Calculated properties

2H-chromium diselenide | r2SCAN+rVV10 | bulk modulus B0 38 GPa